We ran DFT (r2SCAN) on Li3MgPd4Be16 (P-43m) (spin-orbit: if heavy) and found that its phonon-limited resistivity at 300 K along the best direction in r2SCAN, with any correction for spin-orbit coupling is 11.81 μΩ cm, its ratio of the highest to the lowest resistivity by direction in r2SCAN, with any correction for spin-orbit coupling is 1.00, its phonon-limited resistivity at 77 K by Ziman's formula in r2SCAN, with any correction for spin-orbit coupling is 0.64 μΩ cm, its rise of the phonon-limited resistivity with temperature at 300 K is 0.506 % per K, its Drude lifetime of the electrons at 300 K in r2SCAN, with any correction for spin-orbit coupling is 16.6 fs and its plasma energy in r2SCAN, with any correction for spin-orbit coupling is 4.99 eV.
When TlSc2InTe3Se (R3m) is calculated with DFT (r2SCAN), the bulk modulus is 38 GPa.
We ran r2SCAN+rVV10 on In2Sn2Te3 (R-3m) and found that its bulk modulus is 30 GPa.
We ran DFT (r2SCAN) on Sc4BaO6 (Cmcm, #63) and found that its formation energy is -3.37 eV/atom.